LaIrAs2 [R-3m, rhombohedral], As_{Ir}⁰ center, 32-atom host supercell by HSE06 -> theoretical E_LUMO − E_HOMO 0.056 eV